DFT results

Within DFT (r2SCAN), C_i migration in diamond cubic silicon (path: the lowest for long-range travel, charge 0) (remark: this method missed its lab check) is found to have a lowest principal component of the activation elastic dipole tensor, transition state minus the orientation average of the ground state (positive if the crystal expands) of -12.7 eV, a middle principal value of the elastic dipole difference between the transition state and the orientational average of the ground state, positive for expansion of -0.2 eV and a highest principal value of the activation elastic dipole tensor (saddle point minus orientation-averaged ground state, positive for expansion) of 4.1 eV.